- As<sub>2</sub>GaIn<sub>5</sub>P<sub>4</sub> in P3m1: r2SCAN+rVV10 electron band mass 0.07 m₀
- Cu2AlGaCl8 in C2: DFT-PBEsol electron band mass 0.56 m₀
- CdPRb in P-6m2: v2-sregTM (remark: doubtful: the gap is so narrow that the bands may be inverted) electron band mass 0.06 m₀
- ordered In<sub>0.2</sub>Al<sub>0.8</sub>P in I-4: DFT (LDA) (remark: doubtful) electron band mass 0.33 m₀
- CaGa2Bi2O7 in R32: SOGGA electron band mass 0.90 m₀
- ZnAlSiN3 in P21: vdW-DF-cx electron band mass 0.34 m₀
- InCu2BSe4 in I-4, No. 82: DFT-PBEsol electron band mass 0.08 m₀
- GeKSb in P6<sub>3</sub>mc: TASK electron band mass 0.11 m₀
- CaTlInBr3Cl in Cm: DFT-r2SCAN electron band mass 0.57 m₀
- Ag<sub>2</sub>HfSe<sub>3</sub> in Imm2: DFT-PBEsol electron band mass 0.27 m₀
- AsITe in P3m1: LDA (VWN) electron band mass 0.35 m₀
- Rb4AuI3 in Cmmm: TASK electron band mass 0.98 m₀
- Al<sub>2</sub>As<sub>3</sub>Ga in Pmn2<sub>1</sub>: DFT-PBEsol (remark: doubtful) electron band mass 0.32 m₀
- CdHgS<sub>4</sub>Zn<sub>2</sub> in I-42m: DFT-r2SCAN electron band mass 0.15 m₀
- BaO<sub>3</sub>Pd in P6<sub>3</sub>22: DFT-HSE06 (remark: doubtful) electron band mass 1.86 m₀
- Ba3Sr2N2S2 in Cm: DFT-HSE06 electron band mass 0.35 m₀